Crystal; Symmetry; Case; Method; Remark; Result
TiCo; Pm-3m; -; DFT (PBEsol); not the ground state; volume per atom 12.6 A^3/atom
theta-tantalum nitride; P-6m2; substitutional carbon impurity at the nitrogen site, 1/18 substitution; DFT (PBEsol); doubtful; electronic DOS in a window of about ±0.4 eV centered on the Fermi energy 0.144 states/eV per atom
NaCdSb; Pnma; neutral cadmium on the sodium site, 24-atom cell, μi = μi(pure element); optB88-vdW; doubtful: it includes the strain energy of another functional's geometry; formation energy 1.44 eV
α-PbO2-type germanium dioxide; -; (100) facet, t_film = 6.6 Å; revPBE; doubtful: it includes the strain energy of another functional's geometry; specific surface energy 1.13 J/m²